First-principles data

| crystal | method | computed energy band gap [eV] |
|---|---|---|
| chalcopyrite zinc tin nitride | PBE0 | 1.82 |